DFT results

Crystal	Symmetry	Case	Theory	Remark	Result
SnCu2MgTe4	P-42m	neutral Te_Sn, 32-atom simulation cell	optB88-vdW	-	density of states within about 0.4 eV of the Fermi level 0.234 states/eV per atom
InZnRhSr	R3m	neutral In_Rh, 32-atom simulation cell	r2SCAN+SOC	doubtful: the average over energy may be far from the value at the Fermi level itself, and can even change the other way	density of states within about 0.4 eV of the Fermi level 0.532 states/eV per atom
ScHCl	R-3m	neutral v_H, 24-atom simulation cell	optB88-vdW	-	density of states within about 0.4 eV of the Fermi level 0.146 states/eV per atom
Ni2Pd3Co7	Amm2	-	DFT (PBEsol)	-	density of states within about 0.4 eV of the Fermi level 0.992 states/eV per atom; spin polarisation near the Fermi level -63.99 %; largest spin moment on one atom 1.809 μB
GaInSb2	C222	Cd_In, 1 of 8 replaced	r2SCAN meta-GGA	-	density of states within about 0.4 eV of the Fermi level 0.360 states/eV per atom
BaIn6Ga2	P4/mmm	-	r2SCAN meta-GGA	doubtful	density of states within about 0.4 eV of the Fermi level 0.429 states/eV per atom
Al13Ba7	P-3m1	Ga_Al (6-fold site), 1 of 26 replaced	DFT-LDA	-	density of states within about 0.4 eV of the Fermi level 0.484 states/eV per atom
YbCu2	P63/mmc	Au substituting for Cu (site 2 of 2), 4.17% Au	HSE06 hybrid DFT	doubtful	density of states within about 0.4 eV of the Fermi level 0.403 states/eV per atom